Calculated properties

WMoSSe₃ (space group Cm), 2D sheet, thickness of 2 layers by HSE06@PBE -> computed Eg (direct) 1.916 eV
α-HGaO₂, (010) surface plane, film thickness 7.4 Å by GGA-PBEsol -> computed Eg (direct) 2.565 eV; vs experiment: HGaO2 (α, Pnma): optical gap 5.27 eV (direct allowed transition, sol-gel dip-coated film on quartz, UV-VIS absorption)
NaLiCa6N2 (space group P-6m2) by PET-OMAD-S (machine-learned potential) -> enthalpy of formation -0.50 eV atom⁻¹
4H-SnS2 (space group P63mc), sheet, 4 layers by PBE0@PBE -> computed Eg (direct) 3.033 eV; vs experiment: bulk SnS2 (CdI2 type (C6), P-3m1): smallest direct gap 2.88 eV (direct transition, optical absorption)
ordered PbTe₀.₂₅S₀.₇₅ (space group Pm-3m) by GGA-PBEsol -> cell volume per atom 27.7 Å³/atom
InSe (space group R3m), 2D sheet, thickness of 3 layers by HSE06@PBE -> IP 5.82 eV
AlCu (space group P4/mmm), (110) surface plane, film thickness 11.8 Å by PET-OMat-S (machine-learned potential) -> specific surface energy 1.21 J m⁻²
InGaNAs (space group R3m), (11-20) surface plane, film thickness 7.2 Å by GGA-PBEsol -> EA 4.37 eV
Ga2NP (space group R3m) by PBE+D4 (remark: doubtful: it includes the strain energy of another functional's geometry) -> enthalpy of formation -0.24 eV atom⁻¹
yuanjiangite (AuSn), (10-10) surface plane, film thickness 15.0 Å by PBE+D3(BJ) -> density of electronic states g(E) within roughly 0.2 eV on either side of the Fermi level 0.423 states/eV per atom
MgO (space group R-3m), neutral Li interstitial, (111)-oriented, in-plane biaxial strain of -2.4%, supercell size 32 atoms by GGA-PBE -> maximum change in position of a host atom 0.255 angstrom
chalcopyrite CuGaS2 (space group I-42d), (110) surface, 3.8 Å film by GGA-PBEsol -> computed Eg (direct) 2.242 eV; vs experiment: bulk CuGaS2 (I-42d): band gap 2.49 eV
MgCd2In2SiO8 (space group Cm) by SevenNet-0 (machine-learned potential) -> bulk modulus K 125 GPa
anti-PbCl2-type Rb₂S, (010) surface plane, film thickness 7.6 Å by PBE0@PBE -> computed VBM–CBM gap 2.94 eV
GaAlBAs₃ (space group P3m1), (11-20) surface plane, film thickness 9.6 Å by r²SCAN -> EA 4.33 eV
YCl (space group R-3m) by vdW-DF-C09 -> enthalpy of formation -1.73 eV atom⁻¹
Ga4AlAs5 (space group R3m), Sn substituting for Ga (site 1 of 4), 1 in 12 by GGA-PBE (remark: doubtful) -> ΔE_sub 1.26 eV
VSn₂ (space group Fddd), (010) surface plane, film thickness 7.1 Å by GGA-PBEsol -> specific surface energy 1.16 J m⁻²
SnSiS₂Se₂ (space group Pm), 2D sheet, thickness of 2 layers by PBE+D3(BJ) (remark: doubtful) -> EA 5.40 eV
FeCoNi (space group C2/m) by DFT-LDA -> largest on-site spin moment 1.607 Bohr magnetons
dhcp Al (space group P63/mmc), neutral Al vacancy (site 1 of 2), 36-atom cell by GGA-PBEsol -> density of electronic states g(E) within roughly 0.4 eV on either side of the Fermi level 0.426 states/eV per atom
FeB-type HfSi (space group Pnma), (001) surface plane, film thickness 5.2 Å by revPBE (remark: doubtful: it includes the strain energy of another functional's geometry) -> specific surface energy 2.18 J m⁻²
HfPtSi₂ (space group Pmn2₁), (100) surface plane, film thickness 8.2 Å by GGA-PBE -> E_vac − EF 4.24 eV
Cd₄S₃O (space group P-43m) by PBE+D3(BJ) -> computed VBM–CBM gap 0.51 eV
gamma-TiAl (space group P4/mmm), B substituting for Al, 12.5% B by GGA-PBE -> density of electronic states g(E) within roughly 0.4 eV on either side of the Fermi level 0.802 states/eV per atom
MgFe2O4 (space group I41/amd), neutral Mg-on-Fe antisite, 28-atom cell, from the pure elements by GGA-PBEsol -> formation enthalpy -3.26 eV
ordered Si₀.₅Ge₀.₅ (space group Cm) by r²SCAN -> computed maximum gap around the Fermi energy 0.527 eV, computed electronic gap between occupied and empty levels 0.527 eV; vs experiment: Si0.5Ge0.5 (alloy, amorphous): optical gap 1.45 eV (film, hydrogenated a-Si,Ge:H, about 50 at.% Ge, glow discharge, Tauc plot)
BiSbSeTe₂ (space group C2/m) by PET-MAD-S 1.6+D3(BJ) (machine-learned potential) -> bulk modulus K 25 GPa
ZnSnO3 (space group C2/m), In substituting for Sn, 1 in 6 by GGA-PBEsol -> a 11.07 angstrom, lattice parameter b 3.236 angstrom, length of lattice vector c 8.020 angstrom, average distance from the impurity site to the 6 nearest atoms 2.169 angstrom, change in cell volume per atom -0.846 %
ScYN₂ (space group C2) by GGA-PBE -> a 5.787 angstrom, lattice parameter b 10.02 angstrom, length of lattice vector c 5.783 angstrom, density 5.108 g/cc, mean nearest-neighbor separation 2.295 angstrom, angle β between the conventional lattice vectors a and c 109.6 °
AlSb (space group F-43m), (110) surface plane, film thickness 8.7 Å by GGA-PBE (remark: doubtful: it includes the strain energy of another functional's geometry) -> specific surface energy 0.53 J m⁻²
BiSb3Te6 (space group Cm), sheet, 2 layers by PET-OMAD-S+D3(BJ) (machine-learned potential) -> energy of cleavage 0.79 J m⁻²